- α-cristobalite SiO2(101) with 4.9 single silanols per nm², reaction O-SiHCl2* + OH → O-SiCl2* + H2O (hydrogen abstraction by a radical; following O-H* + SiHCl3 → O-SiHCl2* + HCl; the grafted Si is bonded to one O of the surface), 1.63 nm² cell: RPBE//r2SCAN+rVV10 (remark: not checked against measurements) reaction energy from separated reactants to separated products -1.36 eV, energy change on going from infinitely separated reactants to surface-bound products, before any desorb -1.43 eV, desorption energy of the gas-phase product 0.07 eV
- dissociation of adsorbed MoCl into adsorbed Mo and Cl on Si-terminated Mo$_{3}$Si(110) precovered with 5.9 Si per nm², A = 1.35 nm²: rev-vdW-DF2 (remark: this method puts whole depositions too far uphill; the surface itself rearranges; the products may have a lower form, or attract) ΔE$_{r}$ (each adsorbed species calculated separately) 0.46 eV
- H-free amorphous silicon oxycarbide with 9 at.% C (Si$_{42}$C$_{10}$O$_{64}$ model), reaction Si-C + H2S → Si-SH + H-C of one molecule with one Si-C bond, averaged over 3 representative bonds: r2SCAN+rVV10 (remark: this method missed its lab check on reaction energies; the glass is a bond-switching model; many such bonds gave no path) ΔE$_{r}$ with respect to the isolated gas molecule and the empty glass host (exothermic if < 0) 1.11 eV
- x = 1.5 composition of a-SiOₓ modeled by Si$_{44}$O$_{66}$, reaction Si-O + HCl → Si-Cl + H-O of one molecule with one Si-O bond, lowest identified by screening such bonds: PBE0-D3(BJ) on r2SCAN+rVV10 geometries (remark: the same calculation in r2SCAN+rVV10 missed its lab check on reaction energies; the glass is a bond-switching model) ΔE$_{r}$ with respect to the isolated gas molecule and the empty glass host (exothermic if < 0) -0.21 eV
- amorphous C$_{96}$H$_{54}$ (a-C:H, [H] = 36 at.%), reaction C=C + HCl → C(Cl)-CH of one molecule with one C=C bond, typical 1.32 Å C=C double bond, with 3 C on the attacked C and 3 C on the other C at 116° and 126° to it: r2SCAN on r2SCAN+rVV10 geometries (remark: the same calculation in r2SCAN+rVV10 missed its lab check on reaction energies; the glass is a bond-switching model) ΔE$_{r}$ with respect to the isolated gas molecule and the empty glass host (exothermic if < 0) 1.93 eV
- reaction ZrF$_{4}$(a) + H(a) → ZrF$_{3}$(a) + HF(a) on Al-terminated (110) D0₂₃-ZrAl$_{3}$: r2SCAN+rVV10//rev-vdW-DF2 (remark: this method puts whole depositions too far uphill) ΔE$_{r}$ (each adsorbed species calculated separately) 2.78 eV
- reaction AlH2(hfac)* → AlH(hfac)* + H* on Al/Cu-terminated θ-CuAl2(101), hfac: hexafluoroacetylacetonate: optB88-vdW//rev-vdW-DF2 (remark: this method puts whole depositions too far uphill) ΔE$_{r}$ (each adsorbed species calculated separately) -0.33 eV
- reaction Hf(N(CH3)2)3(Cp)* + H* → Hf(N(CH3)2)3* + CpH* on Hf/N-terminated HfN(100): optB88-vdW//rev-vdW-DF2 (remark: this method puts whole depositions too far uphill) ΔE$_{r}$ (each adsorbed species calculated separately) -0.34 eV
- the reaction TaH3(NH3)Cp2* → TaH2(NH3)Cp2* + H* on N-terminated ε-TaN(10-11): optB88-vdW//rev-vdW-DF2 (remark: this method puts whole depositions too far uphill; an adsorbate's ring lies on the surface, and has nearly left its metal) ΔE$_{r}$ (each adsorbed species calculated separately) -1.43 eV
- amorphous InGaZnO4, reaction Zn-O + HBr → Zn-Br + H-O of one molecule with one Zn-O bond, at one 1.97 Å bond picked for a low product, with the attacked Zn bonded to 4 O, and the leaving O to 2 Zn and 2 In at angles of 84°, 113° and 166° to the bond: PBE0-D3(BJ) on r2SCAN+rVV10 geometries (remark: the same calculation in r2SCAN+rVV10 missed its lab check on reaction energies; a learned potential made the glass; other bonds change too; the search is unsure in glasses with a metal; the molecule falls apart with no barrier; the attacked bond doesn't fully break) ΔE$_{r}$ with respect to the isolated gas molecule and the empty glass host (exothermic if < 0) -1.07 eV
- a-Si$_{3}$N$_{4}$ with 4.3 NH$_{2}$/nm² and 4.3 NH/nm², etch step (*N)3Si(NH2) + HF(g) → (*N)2SiF(NH2) + *NH (HF breaking the Si-N back bond, with a neighbouring group of the surface as the proton's relay), Si site with initial Si-N bond lengths of 1.72, 1.75, 1.77 and 1.77 Å, cleavage of the 1.77 Å bond, 1.16 nm² surface cell: HSE06-D3(BJ)//r2SCAN+rVV10 (remark: not checked against measurements; its edge-sharing tetrahedra may be unusually reactive; one patch of a glass that a learned potential made; one site of one small amorphous model; the surface is metastable, as it has a lower form) energy of reaction (infinitely separated reactants to product) -1.05 eV
- bare Ge(100), with buckled dimers (p(2×2)), reaction AlMe2* → AlMe* + Me* (further dissociation; following AlMe3 → AlMe2* + Me*; the grafted Al is bonded to two Ge of the surface), 1.28 nm² cell: HSE06-D3(BJ)//r2SCAN+rVV10 (remark: not checked against measurements) Δ$_{r}$E -0.23 eV, ΔE$_{r}$ (product at best site found) -0.60 eV